LAK predicts that Ti8CN3 (P2/m) has a density of states within about 0.4 eV of the Fermi energy of 0.468 states/eV per atom.